1. am-SiO2 with a surface concentration of 4.1 Si-CH3 moieties per nm², C atom (bonded to 3 H and C; one of 3 alike) of intact adsorbed AlEt3, coverage 0.69 × 10¹⁴ cm⁻²: PBEsol ΔSCF on r²SCAN+rVV10 geometries (remark: not checked against measurements; one small patch, and a learned potential made the glass; at best metastable, as a reacted form is lower) C 1s XPS chemical shift vs. C bonded to 3 H and one C in gaseous triethylaluminium -1.56 eV